Calculated properties

We ran GGA-PBEsol on SnSi$_3$ (R3m, rhombohedral) (+3% [0001] uniaxial strain) and found that its lowest optical phonon frequency at Γ (imaginary shown as negative) is 79.12 cm^-1.

When PbNi$_4$V$_4$Si$_3$ (P$\bar{4}$3m, cubic) is calculated with MACE-MPA-0 (machine-learned potential), the lowest optical phonon frequency at Γ (imaginary shown as negative) is 96.31 cm^-1.

We ran GGA-PBEsol on AlIn$_2$P$_2$As (P3m1, trigonal) and found that its lowest optical phonon frequency at Γ (imaginary shown as negative) is 44.00 cm^-1.

We ran PET-OMat-S (machine-learned potential) on Ti$_2$SiGe (P2/m, monoclinic) (-3.6% [100] uniaxial strain) and found that its lowest optical phonon frequency at Γ (imaginary shown as negative) is 96.36 cm^-1.

We ran PET-OMat-S (machine-learned potential) on Co$_2$PSb (P$\bar{6}$m2, hexagonal) and found that its lowest optical phonon frequency at Γ (imaginary shown as negative) is 128.4 cm^-1.

When TaAlW5Mo (R3m) is calculated with PET-OMat-S (machine-learned potential), the lowest optical phonon frequency at Γ (imaginary shown as negative) is 105.4 cm^-1.

We ran GGA-PBEsol on TlAlPAs (Pmm2) and found that its lowest optical phonon frequency at Γ (imaginary shown as negative) is 58.18 cm^-1.

We ran GGA-PBEsol on Al$_4$PBi$_2$Sb (Pmm2, orthorhombic) and found that its lowest optical phonon frequency at Γ (imaginary shown as negative) is 36.11 cm^-1.

We ran PET-OMat-S+D3(BJ) (machine-learned potential) on Sb4S3Te3 (C2/m) and found that its lowest optical phonon frequency at Γ (imaginary shown as negative) is -26.37 cm^-1.

When Ru$_2$LaKO$_6$ (Amm2, orthorhombic) (+3.6% biaxial strain parallel to (001)) is calculated with GGA-PBEsol, the lowest optical phonon frequency at Γ (imaginary shown as negative) is 97.56 cm^-1.

When Zn$_2$HgSeTe$_2$ (P3m1, trigonal) (under 6 GPa pressure) is calculated with Stillinger-Weber (force field), the lowest optical phonon frequency at Γ (imaginary shown as negative) is 44.71 cm^-1.

We ran rigid-ion Morse (force field) on SnSi3O8 (Cmmm) and found that its lowest optical phonon frequency at Γ (imaginary shown as negative) is -80.46 cm^-1.

When Zn$_2$SSe (P3m1, trigonal) ((0001)-plane biaxial strain: +2.4%, cell clamped out of plane) is calculated with GGA-PBEsol, the lowest optical phonon frequency at Γ (imaginary shown as negative) is 39.94 cm^-1.

We ran CHGNet 0.3.0 (machine-learned potential) on cubic BaSnO3 (Pm-3m) (-1% uniaxial strain along [111]) and found that its lowest optical phonon frequency at Γ (imaginary shown as negative) is 74.39 cm^-1.

We ran GGA-PBEsol on GeTiO$_4$ (Cmmm, orthorhombic) (lattice parameters set to GeSiO$_4$ values) and found that its lowest optical phonon frequency at Γ (imaginary shown as negative) is -127.1 cm^-1 and its relative permittivity ε$_r$ (electronic contribution, averaged over directions) is 5.583.

When Cd$_2$STe (R3m, rhombohedral) is calculated with Stillinger-Weber (force field), the lowest optical phonon frequency at Γ (imaginary shown as negative) is 72.11 cm^-1.

We ran vdW-DF-C09 on Pb$_3$C$_2$Ge (Imm2, orthorhombic) and found that its lowest optical phonon frequency at Γ (imaginary shown as negative) is 40.84 cm^-1.

We ran GGA-PBEsol on CaF$_2$ (Fm$\bar{3}$m, cubic) (+1.2% biaxial strain parallel to (001)) and found that its lowest optical phonon frequency at Γ (imaginary shown as negative) is 237.9 cm^-1 and its relative permittivity ε$_r$ (electronic contribution, averaged over directions) is 2.304. Experimentally, unstrained CaF2 (Fm-3m) has an electronic permittivity of 2.04.

When IrPtSi (F$\bar{4}$3m, cubic) is calculated with GGA-PBEsol, the lowest optical phonon frequency at Γ (imaginary shown as negative) is 187.6 cm^-1.

When AgGaSTe (Aem2) is calculated with PET-OMat-S (machine-learned potential), the lowest optical phonon frequency at Γ (imaginary shown as negative) is -29.75 cm^-1.

When Ag$_2$Mg (Cmcm, orthorhombic) (under 8 GPa pressure) is calculated with EAM (force field), the lowest optical phonon frequency at Γ (imaginary shown as negative) is 82.23 cm^-1.

We ran GGA-PBEsol on a free-standing 2D crystal of GeSe (biaxial in-plane strain ε = +1.5%) and found that its lowest optical phonon frequency at Γ (imaginary shown as negative) is 66.27 cm^-1.

We ran r²SCAN on CV$_2$ (P$\bar{3}$m1, trigonal) and found that its lowest optical phonon frequency at Γ (imaginary shown as negative) is 217.1 cm^-1.

We ran PET-OMat-S (machine-learned potential) on Sc$_4$GaN$_5$ (R$\bar{3}$m, rhombohedral) and found that its lowest optical phonon frequency at Γ (imaginary shown as negative) is 83.61 cm^-1.

When PbSiGe$_2$ (P$\bar{4}$m2, tetragonal) (lattice parameters set to SnSiGe$_2$ values) is calculated with r²SCAN, the lowest optical phonon frequency at Γ (imaginary shown as negative) is 45.90 cm^-1.

We ran PET-OMat-S+D3(BJ) (machine-learned potential) on Bi$_2$AlGa (P$\bar{4}$m2, tetragonal) and found that its lowest optical phonon frequency at Γ (imaginary shown as negative) is 31.23 cm^-1.

When SnReSrBaO$_6$ (P3m1, trigonal) is calculated with MACE-MPA-0 (machine-learned potential), the lowest optical phonon frequency at Γ (imaginary shown as negative) is -128.7 cm^-1.

When B$_4$PAs$_2$Sb (Pmm2, orthorhombic) is calculated with PET-OMAD-S (machine-learned potential), the lowest optical phonon frequency at Γ (imaginary shown as negative) is 122.9 cm^-1.

When AlInAsSb (R3m, rhombohedral) (-0.5% [0001] uniaxial strain) is calculated with PET-OMAD-S (machine-learned potential), the lowest optical phonon frequency at Γ (imaginary shown as negative) is 42.87 cm^-1.

We ran SevenNet-l3i5 (machine-learned potential) on NbAlN2 (P-6) and found that its lowest optical phonon frequency at Γ (imaginary shown as negative) is 162.9 cm^-1.

When As2Sb2Se3Te3 (C2/m) is calculated with MACE-MPA-0 (machine-learned potential), the lowest optical phonon frequency at Γ (imaginary shown as negative) is -104.7 cm^-1.

We ran GGA-PBE on hexagonal LuSi$_2$ and found that its lowest optical phonon frequency at Γ (imaginary shown as negative) is 137.9 cm^-1.